DFT results

r²SCAN+rVV10 run on α-cristobalite SiO₂(101) surface with 4.9 single silanol groups per nm², band of the rock of CH3 bonded to N (the 4th highest in wavenumber of 5 such; 4 modes per cell) at the reacting site after the step O-H* + SiMe2(NMe2)2 → O-SiMe(NMe2)2* + CH4, slab model with a cell area of 1.6 nm² (remark: such values missed their lab check in r2SCAN+rVV10; the product may have lower forms) finished: harmonic wavenumber of the band's lowest mode = 1076 cm-1, harmonic wavenumber of the band's highest mode = 1117 cm-1, harmonic wavenumber (as seen by a field normal to the surface) = 1109 cm-1, harmonic wavenumber (as seen by a field parallel to the surface) = 1104 cm-1
r²SCAN+rVV10 run on 2×1-reconstructed (100) face of silicon with one hydrogen atom chemisorbed on every dimer atom, band of the bend of SiH bonded to three Si (mixed with the symmetric Si-C stretch of CH3 bonded to Si; 3 modes per cell) at the reacting site after the step Si-H* + SiMe3Cl → Si-SiMe3* + HCl, slab model with a cell area of 1.2 nm² (remark: the product may have lower forms) finished: harmonic wavenumber of the band's lowest mode = 607 cm-1, harmonic wavenumber of the band's highest mode = 631 cm-1, harmonic wavenumber (as seen by a field normal to the surface) = 625 cm-1, harmonic wavenumber (as seen by a field parallel to the surface) = 612 cm-1
r²SCAN+rVV10 run on hydroxylated monoclinic HfO2(-111), with 2.3 terminal OH and 2.3 bridging OH per nm², band of the torsion of OH bonded to Hf (mixed with the bend of OH bonded to Hf; 2 modes per cell) at the reacting site after the step Mo(CO)6 → Mo(CO)5* + CO, 1.3 nm² cell (remark: such values missed their lab check in r2SCAN+rVV10; the product may have lower forms; less sure, as it couples to atoms that were held) finished: harmonic wavenumber of the band's lowest mode = 564 cm-1, harmonic wavenumber of the band's highest mode = 576 cm-1
r²SCAN+rVV10 run on β-Si3N4(0001) with 6.0 NH2 and 6.0 NH per nm², band of the rock of CH3 bonded to Si (the 3rd highest in wavenumber of 3 such; 2 modes per cell) at the reacting site after the step N-H* + SiMe3Cl → N-SiMe2Cl* + CH4, 1.5 nm² cell (remark: such values missed their lab check in r2SCAN+rVV10; the product may have lower forms) finished: harmonic wavenumber of the band's lowest mode = 691 cm-1, harmonic wavenumber of the band's highest mode = 720 cm-1, harmonic wavenumber (as seen by a field normal to the surface) = 719 cm-1, harmonic wavenumber (as seen by a field parallel to the surface) = 700 cm-1